{"compound": "In2Al3As2Sb3", "space_group": "R3m", "system": "-4.5% biaxial strain in the (0001) plane", "method": "r2SCAN", "lowest zone-center optical phonon frequency (negative if imaginary) [cm^-1]": 33.84}
{"compound": "Li3AuCl4", "space_group": "R3m", "method": "PET-OMat-S (machine-learned potential)", "lowest zone-center optical phonon frequency (negative if imaginary) [cm^-1]": -66.01}
{"compound": "MgCdPd3Si", "space_group": "R3m", "system": "ε_[1-100] = -1.6%, uniaxial", "method": "r2SCAN", "lowest zone-center optical phonon frequency (negative if imaginary) [cm^-1]": -43.56}
{"compound": "CdHg2ZnTeS3", "space_group": "Amm2", "system": "+6.75% shear strain between [010] and [001]", "method": "r2SCAN", "lowest zone-center optical phonon frequency (negative if imaginary) [cm^-1]": 21.26}